Computed values

monoclinic HfO2 in P21/c, complex formed by a substitutional In impurity at the Hf site and a substitutional Si impurity at the Hf site
functional: r2SCAN meta-GGA
Eb for In_{Hf} (q = -1) + Si_{Hf} (q = +1) ⇌ (In_{Hf}–Si_{Hf}) (q = 0) (energy released on pairing): 0.71 eV
Eb for In_{Hf} (q = -1) + Si_{Hf} (q = 0) ⇌ (In_{Hf}–Si_{Hf}) (q = -1) (energy released on pairing): 0.34 eV

Ni0.125Mg0.875WO4 in P2/c, random alloy
functional: r2SCAN+U
average volume per atom: 11 Å³ per atom

YTi0.5Mn0.5O3 in Pnma, substitutionally disordered alloy
functional: r2SCAN+U
formation enthalpy: -3.4 eV/atom

alpha-Pa, (110) face, terminated by Pa over Pa
functional: r2SCAN meta-GGA
isotropic part of the surface stress tensor (positive for tension): 2.1 N/m

LaSeF in P63/mmc, Se on F's site, in the growth that favours it most
functional: r2SCAN with HSE06 band edges
energy of formation for net charge +3 with the electron chemical potential at the VBM: -0.22 eV
energy of formation for net charge +2 with the electron chemical potential at the VBM: 0.28 eV
energy of formation for net charge +1 with the electron chemical potential at the VBM: 0.88 eV
energy of formation for net charge 0 with the electron chemical potential at the VBM: 2.56 eV
energy of formation for net charge -1 with the electron chemical potential at the VBM: 3.83 eV

AlGaZnO4 in Imma, substitutional Eu impurity at the Zn site, under the most favorable growth conditions for the defect
functional: r2SCAN with HSE06 band edges
formation energy with the Fermi level at midgap: 1.20 eV

Ta6Ba3Si4O26 in P-62m, (0001) face, terminated by 6 O over 3 Ta, from the bulk band edges
functional: r2SCAN meta-GGA
ionization potential: 8.4 eV

SbTe2Se6 in C2/m, (10-1) face, terminated by Se over Se, Te, Se and Sb
functional: r2SCAN+rVV10
surface energy γ: 0.3 J m-2